{"formula": "otherwise clean silicon(001)-2×1, strained by +3.0% in-plane", "case": "reaction BH2* → BH* + H* (decomposition of an adsorbed fragment; the group's H moves to a surface Si atom that is three or more bonds from its site, and its B atom bonds to a surface Si atom that is two bonds from its site) at the two atoms of one dimer (Si-BH2 and Si-H), surface supercell of 2.51 nm²", "xc": "r2SCAN+rVV10", "remark": "this method missed its lab check on barriers; a bare dimer is flat rather than buckled in some state; a spin crossing wasn't calculated; its electronic state is in doubt; on this stretched face a flat dimer may be lower; the surface rearranged as it relaxed", "activation energy of the reverse reaction [eV]": 2.62}